{"compound": "monoclinic RhOF", "space_group": "P21/c, monoclinic", "method": "DFT (r2SCAN)", "cohesive energy [eV/atom]": 4.31}